{"compound": "AuNaC₂(110) surface", "space_group": "P4/mmm, no. 123", "system": "13.1 Å thin film", "method": "SevenNet-0 (machine-learned potential)", "E_surf [J m⁻²]": 0.14}
{"compound": "In₅Pt(100) surface", "space_group": "I4/mcm, no. 140", "system": "7.0 Å thin film", "method": "rev-vdW-DF2", "remark": "doubtful: it includes the strain energy of another functional's geometry", "E_surf [J m⁻²]": 0.61}
{"compound": "BiSn₂Au(11-20) surface", "space_group": "R3m, no. 160", "system": "4.3 Å thin film", "method": "MACE-MPA-0 (machine-learned potential)", "E_surf [J m⁻²]": 0.30}
{"compound": "Be2SeTe", "space_group": "I-42d", "system": "(110) surface, 11.4 Å film", "method": "SevenNet-l3i5 (machine-learned potential)", "E_surf [J m⁻²]": 0.37}
{"compound": "CuHf₂Ge(010) surface", "space_group": "P2₁/m, no. 11", "system": "3.7 Å thin film", "method": "SCAN+rVV10", "remark": "doubtful: it includes the strain energy of another functional's geometry", "E_surf [J m⁻²]": 2.30}
{"compound": "ScSbTe(100) surface", "space_group": "I4/mmm, no. 139", "system": "6.2 Å thin film", "method": "r2SCAN+D3(BJ)", "E_surf [J m⁻²]": 0.94}
{"compound": "MnWTa₂(110) surface", "space_group": "P4/mmm, no. 123", "system": "4.4 Å thin film", "method": "r2SCAN meta-GGA", "remark": "doubtful", "E_surf [J m⁻²]": 2.70}
{"compound": "BiAu₂Mg(110) surface", "space_group": "P4/mmm, no. 123", "system": "7.3 Å thin film", "method": "r2SCAN+D4", "remark": "doubtful: it includes the strain energy of another functional's geometry", "E_surf [J m⁻²]": 0.71}
{"compound": "CaCuO2", "space_group": "Cmmm", "system": "(110) surface, 8.1 Å film", "method": "GGA-PBEsol", "E_surf [J m⁻²]": 1.20}
{"compound": "Cu₂YMg₄(10-11) surface", "space_group": "R-3m, no. 166", "system": "4.1 Å thin film", "method": "SevenNet-0 (machine-learned potential)", "E_surf [J m⁻²]": 0.85}
{"compound": "InAg(100) surface", "space_group": "P2₁/m, no. 11", "system": "13.0 Å thin film", "method": "HISS", "remark": "doubtful: it includes the strain energy of another functional's geometry", "E_surf [J m⁻²]": 0.56}
{"compound": "Pt3Ag5", "space_group": "P4/mmm", "system": "(110) surface, 9.9 Å film", "method": "BLYP", "remark": "doubtful: it includes the strain energy of another functional's geometry", "E_surf [J m⁻²]": 0.79}
{"compound": "CoCrV₂(110) surface", "space_group": "P4/mmm, no. 123", "system": "6.1 Å thin film", "method": "GGA-PBEsol", "E_surf [J m⁻²]": 2.99}
{"compound": "ZnCsAs(010) surface", "space_group": "C2/m, no. 12", "system": "4.2 Å thin film", "method": "LDA+U", "remark": "doubtful: it includes the strain energy of another functional's geometry", "E_surf [J m⁻²]": 0.56}
{"compound": "PbFrCO₃F(11-20) surface", "space_group": "P-6m2, no. 187", "system": "5.4 Å thin film", "method": "GGA-PBEsol", "E_surf [J m⁻²]": 0.18}
{"compound": "TiZr₂Mg₂(110) surface", "space_group": "I4/mmm, no. 139", "system": "4.3 Å thin film", "method": "r2SCAN meta-GGA", "E_surf [J m⁻²]": 1.35}